compound	space group	theory	CdS–CdSe mixing energy (F-43m endmembers as reference) [meV atom⁻¹]
Cd2SeS	P-4m2	Stillinger-Weber (force field)	5.056